In2Ga3AlAs6 [P1], neutral Al-on-As antisite (site 6 of 6), 24-atom cell by MS2 (remark: doubtful: the moment doesn't fit the electron count, so bands are partly filled on this k-mesh) => M_tot per cell 0.776 μ_B, maximum local spin moment 0.062 μ_B
MgCu3 intermetallic [R-3m], (11-20) facet, 5.4 Å film by DFT (PBEsol) => work function 3.83 eV
C49 HfSi2 [Cmcm], (1 1 0) facet, 14.3 Å film by DFT (PBE) => average nearest-neighbor distance ⟨dNN⟩ 2.538 Å, film thickness (nucleus to nucleus) 13.02 Å, smallest interatomic separation 2.397 Å
lead chloride (PbCl2), sheet by DFT (r2SCAN) => EA 4.18 eV
MgZnO2 [P3m1], (11-20) surface, 9.9 Å film by WC => ionization potential (IP) 5.55 eV
3R-MoSe2, sheet, 2 layers by PBE+D3(BJ) (remark: doubtful) => EA 3.95 eV
Sn2SbCl [R-3m], point defect Bi(Sb), 1 in 7 by DFT (PBEsol) => lattice parameter a 4.437 Å, c lattice constant 20.42 Å, average distance from the impurity site to the 6 nearest atoms 3.096 Å, volume change per atom 0.436 %
BaSrSnTiO6 [Pmmm] by MACE-MPA-0 (machine-learned potential) => G_VRH 88.21 GPa, aggregate Young's modulus Y (VRH) 220.9 GPa, largest normal-mode wavenumber at the simulation cell's Brillouin-zone center 705.4 cm-1
indium scandium gallium oxide (In2ScGaO6) [R3], point defect Sn(In) (site 2 of 2), 1 in 8 by DFT (PBEsol) => lattice parameter a 5.343 Å, c lattice constant 14.14 Å, average distance from the impurity site to the 6 nearest atoms 2.156 Å, volume change per atom 0.663 %
calcium nitride (CaN2) [I4/mmm], point defect C(N), 10% C by DFT (r2SCAN) => lattice parameter a 3.604 Å, c lattice constant 5.999 Å, mean separation between the doped site and its nearest neighbour (NN) 1.205 Å, volume change per atom 1.974 %
CdHgSeTe [R3m], (11-20) facet, 8.9 Å film by DFT (PBEsol) => surface energy 0.20 J/m2
titanium niobium oxide (TiNbO4) [I-4m2], (1 0 0) facet, 5.9 Å film by DFT (PBEsol) => magnetization M 0.02 μB/atom